Computed values

Cu4FeS4 [I-42m, No. 121], uniaxially strained by +1% along [001] by GGA-PBEsol → lowest optical phonon at the zone centre (negative if imaginary) 84.71 cm⁻¹
InRhRuHf [F-43m, No. 216] by r²SCAN → lowest optical phonon at the zone centre (negative if imaginary) 155.2 cm⁻¹
SnAuPd4 [C2/m, No. 12], uniaxially strained by -0.75% along [001] by GGA-PBEsol (remark: without LO-TO splitting) → highest zone-center phonon 205 cm⁻¹
ordered Ta0.5Nb0.5 [Cmmm, No. 65] by PBEsol+DMFT → largest lasting moment of a d shell in the paramagnet 0.107 μB, largest instantaneous moment of a d shell 1.733 μB, mass enhancement of the quasiparticles 1.058